At the RPBE level, an ordered substitutional alloy with Al occupying 1/16 of the Ru sites in Ru [P63/mmc, No. 194] (cell formula Ru15Al, SG P-6m2, charge 0, tensile axis [0001], other σ_ij = 0) shows a true stress in tension at 1% strain of 4.34 GPa, a true stress in tension at 2.5% strain of 10.4 GPa, a true stress in tension at 5% strain of 19.1 GPa, a true stress in tension at 7.5% strain of 25.9 GPa, a true stress in tension at 10% strain of 29.1 GPa and a true stress in tension at 11.2% strain of 30.0 GPa. At the r2SCAN+rVV10 level, the etch step *NiBr + *Br → NiBr2(g) (the Ni is an adatom, and takes Br from the terrace) on NiAl(110) with a terrace Br coverage of 4.3 nm⁻² (0.92 nm² surface cell) (remark: not checked against measurements; the open-shell product is less sure) shows a max_(i<j) (E_j − E_i) along the reaction path, including desorption of 2.81 eV. According to HSE06 ΔSCF, an N atom (bonded to 4 Ga at 1.93 to 1.97 Å; 4.2 Å from the defect's centre; 1.6 Å into the GaN from the interface at the Ga face (0001) of GaN) at an N vacancy with added H (charge 0; 0.9 Å into the GaN from the interface at the Ga face (0001) of GaN) in a stack of coherent epitaxial film of Al0.25Ga0.75N on the (0001) surface of GaN (remark: atoms' shifts narrowly missed their lab check; one small model of the interface; the alloy is an ordered stand-in) has a N 1s BE shift vs. the same atom without the defect of -0.24 eV. According to LAK, Y on Hf's site in a stack of monoclinic HfO2(010) between TiN(001) electrodes with 3.7 more O per nm² (2.8 Å from the electrode's outer plane at interface 1, at a site bonded to 6 O, 9.4×10¹³ per cm²) (remark: one site in one model) has an electrons donated by the defect to the electrode (Bader) of -0.29 and a net Bader charge of the Y atom of 2.27 e. At the rev-vdW-DF2 level, the band of the bend of CH bonded to two C and Mo (mixed with the bend of CH bonded to two C and two Mo; C-C stretch of CH bonded to two C and Mo; the 4th highest in wavenumber of 6 such; one mode per cell) at the reacting site after the step aniline → NHPh* + H* (aniline dissociates at a bond to H) on bare Mo(110) (1.1 nm² cell) (remark: such values missed their lab check in r2SCAN+rVV10; the product may have lower forms) shows a harmonic vibrational frequency of 903 cm^-1. At the harmonic transition-state theory on rev-vdW-DF2 level, the reaction Ir(C2H4)2(Cp)* → Ir(C2H4)2* + (Cp)* on Si-terminated IrSi(011) (axes b < a < c) (remark: this method missed its lab check on barriers; the barrier may be far too high, as the path may not begin at the reactant's lowest pose; DFT didn't follow the whole path) shows a log10 of the forward rate constant in s⁻¹ at 200 °C of 5.2, a log10 of the forward rate constant in s⁻¹ at 300 °C of 6.8, a log10 of the forward rate constant in s⁻¹ at 400 °C of 7.9, a log10 of the backward rate constant in site⁻¹ s⁻¹ at 300 °C and unit coverages of -5.9 and a log10 γ at 300 °C, γ = reaction probability per gas-surface collision of 0.0. At the HSE level, H_i near the a-Al2O3/a-Si3N4 interface (z = 4.6 Å into a-Al2O3 (z = 0 at interface 1), nearest bonded atoms 1 O at q = +1 and 1 Al at q = -1) (remark: one site in one model; the H stays a proton, with its electrons on the stack's own atoms; its depth differs with its charge; this method missed its lab check) shows an effective correlation energy U_eff at charge state 0 of -2.99 eV. According to r2SCAN with HSE06 band edges, a Re atom occupying a Ga lattice site (ReGa) in cubic gallium aluminum phosphide Ga3AlP4 [P-43m, No. 215] (alloy with ordered site occupancies) has a ZPL of the conduction-band-to-defect transition (initial charge state +1) of 1.65 eV, a relaxation energy E_rel (electron capture, initial charge +1) of 0.10 eV and a luminescence band width at room temperature for capture of an electron by the defect with charge +1 of 0.17 eV. According to PBEsol ΔSCF on r2SCAN+rVV10 geometries, an F atom (bonded to C; one of 2 alike) of intact adsorbed CF2 on TiN(111), with a full layer of O in the places of the next N, and H on one O in three (coverage 1.08 per nm²) (remark: its lab check passed, but had no case like this; an idealized termination; at best metastable, as a reacted form is lower) has an E_B(F 1s) (E_F = 0, calibrated to one experimental line) of 686.83 eV. At the HSE06 ΔSCF level, an N atom (bonded to 3 Ga at 1.93 to 1.98 Å and 1 Ge at 1.99 Å; bonded to the added Ge; 1.4 Å into the GaN from the interface at the Ga face (0001) of GaN) at a Ga dangling bond (backed by three N) with Ge in place of the Ga (charge 0; 0.4 Å into the GaN from the interface at the Ga face (0001) of GaN) in a stack of GaN with SiO2 films on its polar faces (remark: atoms' shifts narrowly missed their lab check; one small model of the interface) shows a N 1s BE shift vs. the same atom without the defect of -0.06 eV. At the r2SCAN with a full core hole level, an O atom (neighbours Zn at 1.90 Å (which has 4 O), Zn at 1.98 Å (4 O), Zn at 2.04 Å (4 O), Zn at 2.05 Å (5 O)) in In-Zn-O in the amorphous phase (In:Zn at. ratio 1:3) (sample 5, generated by quenching, no defect introduced, smeared by 1 eV, energy axis anchored to the peak position measured for ZnO) (remark: not checked against measurements; a learned potential made the glass) shows a σ_peak (O K-edge absorption, 1st of 4 peaks) of 1.12 Mb, an oxygen K-edge photoabsorption cross section at peak 2 of 4 of 0.59 Mb, an O K-edge absorption cross section at the 3rd of 4 peaks of 0.51 Mb and an O K-edge absorption cross section at the 4th of 4 peaks of 0.44 Mb. At the B3LYP-D4/C-PCM level, the transition state in the aqueous cleavage of the Ti-N bond of Ti(OH)3-NHTi(OH)3 (a cluster model of the oxidised surface of a nitride of Ti) by water (3 further explicit waters, in pure water, hydrolysis; at this point: Ti-N breaks) shows a modulus of the imaginary frequency ω_i of 76 cm^-1. According to rev-vdW-DF2, AlCpCl adsorbed on Al/Ru-terminated RuAl(110) (remark: an adsorbate's ring lies on the surface, and has nearly left its metal; some starts fell apart, so it may be short-lived) has an Al–Cl bond length in the adsorbate of 2.14 Å. According to HSE, the Sc-Cu pair (Sc_Hf–Cu_i) in monoclinic HfO2 [P21/c, No. 14] (spin magnetic moments of 1 and 0 μB in charge states -1 and -2, respectively) (remark: one charge is never the lowest (negative U); the host also self-traps holes; such energies were too low in their lab check) has a vertical emission energy for radiative hole capture at charge state -2 of 3.91 eV. At the TASK level, C on O's site near the interface of amorphous Al2O3 on amorphous In3GaZn2O8 (5.3 Å into the amorphous In3GaZn2O8 from interface 1) (remark: one site in one model; the glass itself may hold the carrier; includes a wider rearrangement of the stack; an unsure charge correction; the same calculation in HSE06 missed its lab check) shows a thermodynamic charge-state transition energy (+6/+4) measured from the valence band top of amorphous In3GaZn2O8 of 1.93 eV. At the HSE level, interstitial H near the interface of Al2O3 on cation-terminated In0.5Ga0.5As(001) (0.1 Å into the amorphous Al2O3 from interface 1, the upper cation-terminated (001) face of In0.5Ga0.5As against Al2O3, bonded to 1 O at charge +1, bonded to 1 O at charge -1) (remark: one site in one model; one charge is only metastable; the H stays a proton, with its electrons on the stack's own atoms; this method missed its lab check) shows a Fermi level position above the In0.5Ga0.5As VBM where the stable charge state changes between +1 and 0 of 1.19 eV, a trap depth below the In0.5Ga0.5As conduction band edge, +1/0 transition of -0.67 eV, a thermodynamic charge-state transition energy (+1/0) measured from the valence band top of amorphous Al2O3 of 3.55 eV, a (+1/0) charge transition level below the CBM of amorphous Al2O3 of 1.89 eV, a Fermi level position above the In0.5Ga0.5As VBM where the stable charge state changes between +1 and -1 of 1.00 eV and a trap depth below the In0.5Ga0.5As conduction band edge, +1/-1 transition of -0.48 eV. At the PBE0-D3(BJ)//ωB97X-D3(BJ) level, the gas-phase ligand exchange SiHCl(CH3)2 + AlH3 → SiH2ClCH3 + AlH2(CH3) (remark: not checked against measurements) shows a ΔH‡(298 K) relative to separated reactants on the singlet surface of 63.9 kJ/mol. According to DD-PBE0 on HSE06 geometries, Sc on Al's site next to a vacancy of Al in wurtzite AlN [P63mc] (charge -1, spin 1, about Cs symmetry, nucleus: Al with 4 N at 1.87 to 1.89 Å, 1.89 Å from the atom with the most spin, mean of 2 alike) has a ²⁷Al nuclear quadrupole coupling constant (NQCC) of 3.71 MHz and a Voronoi atomic spin population ρ of 0.004 electrons. At the binary-encounter-Bethe (BEB) theory on Hartree-Fock orbitals with an ωB97M-V threshold level, gaseous TeH(NEt2) (name: (diethylamido)hydridotellurium) (remark: not checked against measurements) shows an electron energy at the ionization cross section maximum of 69 eV. According to rev-vdW-DF2, the reaction Al(C2H5)2* → Al(C2H5)* + C2H5* on Al/Cu-terminated η2-CuAl(001) (axes b < c < a) has a breaking Al-C bond distance at the TS of 3.46 Å, a magnitude of the imaginary vibrational wavenumber at the saddle point, slab kept rigid of 40 cm^-1 and a ZPVE correction to the forward barrier height of -0.02 eV. According to HISS, the nitrogen vacancy with an added hydrogen atom near the interface of Al2O3 deposited on GaN(0001) (d = 0.9 Å into GaN, interface 2: N-polar GaN(000-1)/Al2O3) (remark: one site in one model; the passivant doesn't stay bonded at the defect; an unsure charge correction; the same calculation in HSE06 missed its lab check) has a Fermi level position above the GaN VBM where the stable charge state changes between +4 and +2 of 1.14 eV and a Fermi level position above the GaN VBM where the stable charge state changes between +2 and 0 of 3.03 eV. At the HSE06 ΔSCF on r2SCAN+rVV10 geometries level, a W atom (in F5W; bonded to 5 F, and to N of the surface) of the adsorbed product of the step WF6 → WF5* + F* on clean GaN(10-10) (surface concentration Γ = 1.01 nm⁻²) (remark: not checked against measurements; the product may have lower forms; less sure, as electrons probably drifted into a level that the hole pulls down; less sure for a transition metal in a compound) shows a ΔE_B(W 4f7/2) relative to W bound to 6 F in WF6(g) of -4.64 eV. According to RPBE on r2SCAN+rVV10 geometries, one Y atom on free-standing single-layer 1H-MoS2 with a lone substitutional Re on one Mo position (remark: the same calculation in r2SCAN+rVV10 missed its lab check) has a ΔE_TS for atom permeation, referenced to the gas-phase atom of 1.55 eV and a ΔE_TS for passing through the sheet (ref. adatom on pristine sheet) of 3.35 eV. According to rev-vdW-DF2, the band of the skeletal bend at B bonded to two F and two Rh (mixed with the symmetric B-F stretch of F bonded to B; the higher in wavenumber of 2 such; one mode per cell) at the reacting site before the step F* + BF2* → BF3 (earlier: BF3 dissociates at its bond to F) on clean Rh(111) (cell area 1.0 nm²) (remark: such values missed their lab check in r2SCAN+rVV10) has a harmonic vibrational frequency of 534 cm^-1.